a-ZrO2/a-Al2O3 interface with a nearby oxygen vacancy, within non-crystalline ZrO2, 1.8 Å from interface no. 1 by HSE06 (remark: one site in one model; shallow levels aren't counted; a lower structure may be missing) → stable charge with the Fermi level at the VBM of amorphous ZrO2 2 e, stable charge with the Fermi level at the CBM of amorphous ZrO2 0.00 e